rev-vdW-DF2 predicts that a single B atom adsorbed on monolayer hexagonal BN (remark: not checked against measurements) has an E_ads (vs. isolated atom, negative = bound) of -0.673 eV.
HISS gives V_Si near the interface of Hf0.5Zr0.5O2 over SiO2 on Si(001) (7.2 Å into the Si from interface 1, the upper (001) face of Si against SiO2, at a site bonded to 4 Si) (remark: one site in one model; a nearby site is lower; a lower state of another sort isn't counted; the same calculation in HSE06 missed its lab check) a +1/0 trap level above the silicon valence band edge of 0.56 eV.
r²SCAN+rVV10//rev-vdW-DF2 predicts that the dissociation of adsorbed acac into adsorbed CH3C(O)CHC(CH2)O and H on Rh(100) (acac: acetylacetonate) (remark: not checked against measurements) has a reaction energy relative to isolated adsorbed species, without coadsorbate interactions of -0.61 eV.
binary-encounter-Bethe (BEB) theory on G0W0 levels//ωB97X-D3(BJ) gives gaseous MoBr2(CO) (name: dibromo(carbonyl)molybdenum) (remark: not checked against measurements) an electron-impact ionization rate constant (Maxwellian EEDF, Te = 2 eV) of 7.6e-16 m³/s, an electron-impact ionization rate constant (Maxwellian EEDF, Te = 3 eV) of 5.5e-15 m³/s, an electron-impact ionization rate constant (Maxwellian EEDF, Te = 5 eV) of 3.1e-14 m³/s and an electron-impact ionization rate constant (Maxwellian EEDF, Te = 10 eV) of 1.4e-13 m³/s.
ωB97M-V/SMD//B3LYP-D4 predicts that the aqueous-phase attack of the H2F3⁻ ion that cleaves the Si–N bond of Si(NHSiH3)2(NH2)-NH2 (a cluster representing silicon nitride) (3 further explicit waters, etchant at 1 mol/L, associative path) (remark: this method missed its lab check) has a ΔE_elec of the reactant complex vs. separated reactants of -71.5 kJ mol⁻¹, an electronic energy of TS1 (Si–F bond formation) relative to the isolated reactants of -63.6 kJ mol⁻¹, a relative electronic energy of the adduct intermediate (separated reactants set to zero) of -129.6 kJ mol⁻¹, an electronic energy of the second saddle point (Si-N breaking) relative to the separated-reactant asymptote of -85.2 kJ mol⁻¹ and an electronic energy of the post-reactive complex measured from the reactants at infinite separation of -185.7 kJ mol⁻¹.
PBE0-D3(BJ) on r²SCAN+rVV10 geometries gives the reaction Sn-O + NH3 → Sn-NH2 + H-O of one molecule with one Sn-O bond in SnO2 glass (lowest found in a search over such bonds) (remark: the same calculation in r2SCAN+rVV10 missed its lab check on reaction energies; a learned potential made the glass; the search is unsure in glasses with a metal) a reaction energy relative to the gas-phase molecule and the pristine glass (negative = exothermic) of -1.02 eV.
LAK on r²SCAN geometries predicts that a Zn atom (bonded to 4 O at 1.90 to 2.05 Å) in non-crystalline In-Zn oxide of metal composition In:Zn = 2:1 (defect-free, quenched sample 7) (remark: such values missed their lab check; a learned potential made the glass) has a QCC C_Q for Zn-67 of 34.8 MHz.
LAK on r²SCAN geometries predicts that an O atom (bonded to 1 In and 2 Ga at 1.83 to 2.35 Å) in amorphous In-Ga-Zn oxide (In:Ga:Zn = 1:4:1) (defect-free, quenched sample 5) (remark: such values missed their lab check; a learned potential made the glass; the sign means little, as η is near 1) has an oxygen-17 quadrupolar coupling C_Q of -4.26 MHz.
HSE06 ΔSCF on r²SCAN+rVV10 geometries gives a surface O atom (bonded to H and 3 Hf; donating an H bond to O; 1.5 Å below the adsorbate-free surface's top heavy atom) beside reacted acetylacetone (enol) (split into C5H7O2 (on Hf) and H (on O)) on hydroxylated monoclinic HfO2(-111) slab carrying 2.3 terminal OH groups, 2.3 bridging OH groups and 2.3 H2O molecules per square nanometer of surface (coverage 0.76 per nm²) (remark: its lab check passed, but had no case like this; other products may be lower) a BE(O 1s) relative to E_vac of the surface prior to adsorption (single-line experimental calibration) of 536.37 eV and a ΔBE(O 1s) vs. the substrate peak of 1.65 eV.
RPBE gives Al-site Ag at the [001] symmetric tilt Σ5 (310) boundary in the L1₂ intermetallic Al3Sc (one solute atom per 1.06 nm²) (remark: not checked against measurements) a Δ(2γ_int) per solute atom in the Rice-Wang model, solute at its most stable site on either fracture surface (negative = embrittling) of 0.17 eV.
RPBE-D3//r²SCAN+rVV10 predicts that adsorbed Cl2 on fluorinated bixbyite-phase In2O3(111) with a bridging F density of 3.4 nm⁻² (coverage 0.56 per nm², intact) (remark: not checked against measurements) has an adsorption energy E_ads (negative = exothermic) of -0.45 eV.
transition-state theory on PBEsol with r²SCAN+rVV10's prefactor predicts that a single Ti atom adsorbed at the B step edge (triangular microfacet) of Ag(111) (remark: the same calculation in r2SCAN+rVV10 missed its lab check on barriers; the adatom is metastable, as it's lower once it enters or rearranges the surface; only a scale, as the barrier is under 3 kT) has a k_terrace per path for hopping (T = 25 °C) of 9e+11 s⁻¹, a k_terrace per path for hopping (T = 100 °C) of 1e+12 s⁻¹, a k_terrace per path for hopping (T = 250 °C) of 1.2e+12 s⁻¹ and a k_terrace per path for hopping (T = 400 °C) of 1.3e+12 s⁻¹.
PBEsol gives InAs (space group F-43m) (in shear on (001) along [100], other stresses relaxed) a τ_true(γ = 31.5%) of 6.48 GPa.
r²SCAN gives an In atom (bonded to 4 O; 1.82 Å from the defect) at an O vacancy with one H 3.2 Å away (charge -1; as H on metal; the missing O was bonded to 3 In and 1 Ga; the metals nearest to the vacant site are Ga at 1.7 Å, In at 1.8 Å, In at 2.5 Å, Ga at 3.6 Å and Ga at 3.7 Å) in amorphous In-Ga oxide (In:Ga = 1:1) (remark: not checked against measurements; a learned potential made the glass; metals trap two of the electrons, and in HSE06 such forms are almost never as stable as charge +1; without the cell's charged background, about 0.2 eV higher per unit of positive charge; with the core hole its sign may differ) an initial-state In 1s core-level binding energy shift relative to the In average in the defect-free film of -0.23 eV and a defect-induced initial-state shift in the In 1s binding energy of the same atom of -0.45 eV.
r²SCAN gives C on As's site next to interstitial H in cubic BAs (space group F-43m) (charge 0, C3v symmetry, local vibrational mode: the 7th highest of 9, in a phonon gap) a kinetic energy distribution (KED) fraction for one boron atom 1.42 Å from the defect's hydrogen of 0.26, a largest single-atom fractional contribution to the mode kinetic energy among the 3 B neighbors 1.70 Å away from the C of the defect of 0.16, a 2nd highest kinetic energy distribution (KED) fraction among the 3 boron atoms 1.70 Å from the defect's carbon of 0.16, a fraction of the mode's kinetic energy on a B atom 1.70 Å from the defect's C atom (3rd largest fraction among 3 such atoms) of 0.15 and a fraction of the mode's kinetic energy localized on the defect's C atom of 0.12.
r²SCAN predicts that a Zn atom (bonded to 4 O; 3.74 Å from the defect) at interstitial H (charge -1; as H on metal; nearest metals Zn at 1.7 Å, Ga at 1.8 Å, In at 2.6 Å, Ga at 3.0 Å and Zn at 3.0 Å) in a-InGaZnO (In:Ga:Zn = 2:1:3) (remark: such values missed their lab check; a learned potential made the glass; usually not the lowest form at this charge) has a QCC C_Q for Zn-67 of 21.3 MHz and an EFG asymmetry parameter η of 0.80.
RPBE on r²SCAN geometries gives solute Au atoms in Pd2Si (space group P-62m) (rich limits set by the pure elements or spontaneous vacancies, ignoring other compounds) (remark: the same calculation in r2SCAN missed its lab check) a Pd-rich equilibrium activation enthalpy of diffusion via V_Pd, with its most stable site as the zero of energy of 3.52 eV and an activation energy for Pd-vacancy-mediated diffusion at equilibrium under Si-rich conditions, referenced to the most stable site of 1.36 eV.
HSE06 on r²SCAN geometries predicts that an In atom (bonded to 6 O; to 5 O without the defect; 2.28 Å from the defect) at an O vacancy holding two H (charge +2; as one H on metal and a hydroxyl; the missing O was bonded to 2 In and 1 Ga; nearest metals Ga at 1.9 Å, In at 2.3 Å, In at 2.4 Å, In at 3.4 Å and Ga at 3.5 Å) in amorphous In-Ga oxide (In:Ga = 1:2) (remark: such values missed their lab check, which had only other elements; a learned potential made the glass; includes a lasting rearrangement of the glass) has a C_Q(¹¹⁵In) of -298 MHz.
RPBE on r²SCAN geometries gives Pt migration by the interstitial mechanism in Nb4N3 (space group I4/mmm) (remark: not checked against measurements) an in-plane migration barrier, (001) plane of 3.22 eV, an upper bound on the 3D migration barrier of 3.72 eV and a solution energy at the highest saddle point, relative to bulk Pt of 7.02 eV.
HSE06 ΔSCF on r²SCAN+rVV10 geometries predicts that a C atom (in C2H5S; bonded to 3 H and C) of reacted EtSH (split into C2H5S (on Al) and H (on O)) on α-Al2O3 with a hydroxylated (1-102) facet carrying terminal OH at 4.1 nm⁻² and bridged OH at 4.1 nm⁻² (coverage 0.82 per nm²) (remark: not checked against measurements; other products may be lower) has a C 1s CLS (reference: C bonded to 3 H and C in gas-phase C2H5SH) of -1.10 eV.
optB88-vdW//rev-vdW-DF2 predicts that the reaction Ni(iPr-amd)* + H* → Ni* + HiPr-amd* on Al-terminated NiAl(100) (HiPr-amd: N,N'-diisopropylacetamidine, iPr-amd: N,N'-diisopropylacetamidinate) (remark: the same calculation in rev-vdW-DF2 missed its lab check) has an activation energy relative to the separately adsorbed reactants of 1.46 eV.
r²SCAN gives P on Ge's site next to a vacancy of Ge in zinc-blende SiGe (space group F-43m) (an ordered alloy, net spin 0 μB at charge +1 and 1 μB at charge 0, in a metastable form at charge 0) (remark: the same atoms are lower as another defect; from an extrapolated curve; such barriers missed their lab check, and real ones can be far lower) a classical thermal barrier for electron capture from the 1D configuration-coordinate model, starting charge state +1 of 2.44 eV.
PBEsol predicts that the band of the bend of OH bonded to Si (the higher in wavenumber of 2 such; one mode per cell) at the reacting site after the step O-H* + Hf(MeCp)2Me(OMe) → O-Hf(MeCp)Me(OMe)* + MeCpH on α-cristobalite SiO2(101) with a single-silanol density of 4.9 nm⁻² (1.6 nm² cell) (remark: not checked against measurements; the product may have lower forms; rough, from few k-points) has a per-cell infrared absorption intensity summed over x and y in the surface plane of 5.3 km/mol.
r²SCAN ΔSCF predicts that an yttrium-for-zirconium substitution paired with an oxygen vacancy defect (YZr–VO) in monoclinic ZrO2 (charge +1, on the O site with 3 Zr at 2.05 to 2.16 Å, atom: Zr with 6 O at 2.04 to 2.16 Å, 2.3 Å from the defect) (remark: such values missed their lab check, which had only other elements) has a Zr 3d core-level shift relative to the perfect crystal of 0.34 eV, an initial-state Zr 3d binding-energy shift with respect to the pristine crystal of 0.32 eV and a final-state contribution to the Zr 3d core-level shift relative to the perfect crystal of 0.02 eV.